DFT results

an O vacancy with added 2 H near the interface of amorphous SiO2 on amorphous InGaZnO4 (model 2) (0.5 Å into the amorphous InGaZnO4 from interface 1) was studied in HSE06 (remark: one site in one model; the glass itself may hold the carrier; the passivant doesn't stay bonded at the defect; a nearby site is lower; a lower state of another sort isn't counted; includes a wider rearrangement of the stack; an unsure charge correction; this method missed its lab check), where its thermodynamic transition level ε(+4/+2) relative to the valence band maximum of amorphous InGaZnO$_{4}$ equals 2.13 eV.